DFT results

Compound, Space group, Case, Method, Result, experiment
SnGeSe4, P-3m1, -, RPBE+D3, DOS near E_F (about ±0.4 eV) 0.248 states/eV per atom, -
orthorhombic B3 N4 Sb1, Pmm2, at 1.5 GPa, DFT-LDA, DOS near E_F (about ±0.4 eV) 0.100 states/eV per atom, -
monoclinic C2 Hf1 Zr1, Cm, -, PET-OMAD-S (machine-learned potential), heat of formation -0.97 eV atom⁻¹, -
monoclinic Hf1 O4 Zr1, Pc, "under uniaxial strain of +1% in the [100] direction, other dimensions fixed", DFT (PBE), E_strain 1.190 meV atom⁻¹; uniaxial stress (tension positive) 3.180 GPa, -
Fe9CoPtPd, Pm, +0.8% uniaxial strain along [001], DFT (PBEsol), DOS near E_F (about ±0.4 eV) 0.845 states/eV per atom; spin polarization ratio near the Fermi energy -41.73 %; largest atomic spin magnetic moment 2.747 μ_B; E_strain 0.302 meV atom⁻¹; uniaxial stress (tension positive) 1.075 GPa, -
Ga8P7Sb, Cm, +1.5% uniaxial strain along [010], GFN1-xTB (tight binding), E_strain 1.503 meV atom⁻¹; uniaxial stress (tension positive) 1.393 GPa, -
monoclinic N5 Nb3 Ta2, Cm, +2% (001) biaxial strain, DFT (PBE), maximum first-shell bond length around niobium 2.292 Å; strain perpendicular to the (001) plane -1.121 %, -
Ga2SbBi, P4mm, at 6 GPa, PBE+D3+SOC, DOS at E_F 0.375 states/eV per atom, -
hexagonal diamond Si, P6_3/mmc, "under uniaxial strain of +1% in the [1-100] direction, other dimensions fixed", PBE0, calculated minimum direct band gap 2.356 eV, "unstrained Si (Fd-3m): smallest direct gap = 3.5 eV (298 K, at zone centre)"
tetragonal C1 Si1 Ta2, P4/mmm, -, DFT (PBEsol), heat of formation 0.08 eV atom⁻¹, -
tetragonal Co1 Fe1 Mn2 Ti2 V2, P4mm, +1% uniaxial deformation along [001], DFT (PBEsol), mean transverse normal strain -0.247 %, -
tetragonal O4 Pb3 Sn1, I4mm, -2.4% (001) biaxial strain, HSE06 hybrid DFT, calculated minimum direct band gap 2.655 eV, -